Computed values

Calculations on Sn3Ge3N8 (P-6) with GGA-PBE (remark: doubtful: it includes the strain energy of another functional's geometry) yield a formation enthalpy of 0.22 eV per atom.
With HSE06@PBE, we obtain for the (0 0 1) surface of zinc tungstate (ZnWO4) (P2/c) (10.0 Å slab) a conduction band minimum below the vacuum level of 3.95 eV.
With GGA-PBE, we obtain for the (0 0 1) surface of rock-salt hafnium monocarbide (Fm-3m) (16.3 Å slab) a surface energy per unit area of 1.72 J/m^2. When HfC (phase not stated) is measured, the mean surface energy is 1.825 J/m² (1773 K, multiphase equilibrium).
With GGA-PBEsol, we obtain for the (1 1 0) surface of molybdenum monoarsenide (MoAs) (I4_1md) (5.9 Å slab) an electronic density of states near the Fermi level (within about 0.2 eV) of 0.730 states/eV per atom.